LDA run on Al5N6Sc (P3m1, trigonal) (remark: doubtful: it includes the strain energy of another functional's geometry) finished: formation enthalpy = -1.9 eV per atom
LDA run on Li3Ni2O6Sb (C2/m, monoclinic) finished: formation enthalpy = -1.7 eV per atom
PBEsol run on WAlN2 (P3m1) finished: formation enthalpy = -0.7 eV per atom
PBE+D3(BJ) run on AlAs3Ga3Sb (P3m1, trigonal) (remark: doubtful: it includes the strain energy of another functional's geometry) finished: formation enthalpy = -0.2 eV per atom
PBE run on CaZn5 (P6/mmm, hexagonal) finished: formation enthalpy = -0.2 eV per atom [experimental value: formation enthalpy = -138.1 kJ/mol (ξ)]
PBEsol run on Pb2SSe (Pmm2, orthorhombic) (remark: doubtful: it includes the strain energy of another functional's geometry) finished: formation enthalpy = -0.5 eV per atom
SevenNet-l3i5 (machine-learned potential) run on CuGaNiPd (F-43m, cubic) finished: formation enthalpy = -0.3 eV per atom
SevenNet-l3i5 (machine-learned potential) run on half-Heusler BiPdY finished: formation enthalpy = -0.9 eV per atom
PW91 run on AlN4Y3 (Cmmm, orthorhombic), Immm configuration, 42% heteroatomic pairs (remark: doubtful: it includes the strain energy of another functional's geometry) finished: formation enthalpy = -1.4 eV per atom
PBEsol run on AlN3Sc2 (P-3m1, trigonal) finished: formation enthalpy = -1.8 eV per atom
PBEsol run on Pb4SSe4Sn (C2/m, monoclinic) finished: formation enthalpy = -0.5 eV per atom
PBEsol run on Ca2O6SnZr (I4/m, tetragonal) finished: formation enthalpy = -2.8 eV per atom
SevenNet-0 (machine-learned potential) run on LuCoMnSi2 (I-4m2) finished: formation enthalpy = -0.7 eV per atom
MACE-MPA-0 (machine-learned potential) run on N4WZn3 (Pmc21, orthorhombic) finished: formation enthalpy = -0.2 eV per atom
r2SCAN run on FeMgO2 (R-3m, rhombohedral) (remark: doubtful: it includes the strain energy of another functional's geometry) finished: formation enthalpy = -2.1 eV per atom
PBEsol run on AsBi (P63mc, hexagonal) finished: formation enthalpy = 0.1 eV per atom
PBE run on NdRh3Ni3As4 (P-6m2) finished: formation enthalpy = -0.6 eV per atom
PBE run on Co6Ge2MgSi4 (P6/mmm, hexagonal) finished: formation enthalpy = -0.4 eV per atom
MACE-MPA-0 (machine-learned potential) run on AgScSe2 (R-3m, rhombohedral) finished: formation enthalpy = -1.0 eV per atom
PBE run on AuIn (Fm-3m, cubic) finished: formation enthalpy = -0.2 eV per atom [experimental value: AuIn (phase not stated): formation enthalpy = -10.8 kcal/mol (298.15 K)]
PBE+D3(BJ) run on Mo3NbSe8 (Pmm2, orthorhombic) finished: formation enthalpy = -0.7 eV per atom
PET-OMat-S (machine-learned potential) run on AlCo2Nb (P4/mmm, tetragonal) finished: formation enthalpy = -0.3 eV per atom
PBEsol run on Ga3PAs2 (Pmm2) finished: formation enthalpy = -0.3 eV per atom
PET-OMat-S (machine-learned potential) run on CFe4SnTi2 (R-3m, rhombohedral) finished: formation enthalpy = 0.2 eV per atom
WC run on S4Ta (P4/mcc, tetragonal) finished: formation enthalpy = -0.7 eV per atom
r2SCAN run on Co7Mo3W3 (R3m, rhombohedral) (remark: doubtful) finished: formation enthalpy = 0.1 eV per atom
LDA run on HISe2Y2 (Pmm2, orthorhombic) (remark: doubtful: it includes the strain energy of another functional's geometry) finished: formation enthalpy = -1.7 eV per atom
SevenNet-0 (machine-learned potential) run on Sr2HfPbO6 (Fm-3m) finished: formation enthalpy = -2.5 eV per atom
revPBE run on O4SiTi (I-4, tetragonal) finished: formation enthalpy = -2.8 eV per atom
SevenNet-0 (machine-learned potential) run on InO2Ta (P-6m2, hexagonal) finished: formation enthalpy = -1.8 eV per atom
PET-OMat-S (machine-learned potential) run on AlHN2V (P-6m2, hexagonal) finished: formation enthalpy = -0.4 eV per atom
MS2 run on MnO4Se (Cmcm, orthorhombic), ferromagnetically ordered (remark: doubtful: it includes the strain energy of another functional's geometry) finished: formation enthalpy = -1.1 eV per atom